First-principles data

[LAK on r²SCAN geometries] amorphous InGaZnO4 of low density (4.75 g/cm³), Ga atom (bonded to 4 O; 3.85 Å from the defect) at interstitial H (charge -1; as a hydroxyl; nearest metals Zn at 2.5 Å, Zn at 2.5 Å, Zn at 3.2 Å, Ga at 3.6 Å and In at 3.6 Å) (remark: such values missed their lab check; a learned potential made the glass; metals trap two of the electrons, and in HSE06 such forms are almost never as stable as charge +1): ⁷¹Ga QCC (C_Q) = 23.5 MHz